First-principles data

At the MACE-MPA-0 (machine-learned potential) level, Fe7Mo (space group Im-3m) shows a B0 of 192 GPa.